Simulation summary

1. copper gallium technetium oxide (Cu8Ga7TcO16) (P1, #1): DFT (r2SCAN) density 5.99 g/cm³, energy above competing phases 235 meV/atom, cohesive energy 4.45 eV/atom